Computed values

formula  system  theory  remark  log10 of the equilibrium fractional coverage by the intact molecule, ignoring reactions (250 °C)
methylated a-SiO2 representing SiOCH, with surface densities of 2.8 nm⁻² for Si-CH3 and 1.4 nm⁻² for OH  isopropoxodimethylaluminium adsorbed, 1.45 nm² supercell, gas pressure 10 Pa  transition-state theory on r2SCAN+rVV10  not checked against measurements; one patch of a glass that a learned potential made; the slab may have a lower form  -5.1
bare molybdenum(110)  Mo(CO)6 adsorbed on a full inhibitor layer of pyridine (bound by pyridine → C5H4N* + ½ H2; 4.6 per nm²), less one molecule per cell,, 1.54 nm² supercell, gas pressure 10 Pa  transition-state theory on rev-vdW-DF2//r2SCAN+rVV10  not checked against measurements; it binds more strongly between the inhibitors; with estimated vibrations  -10.0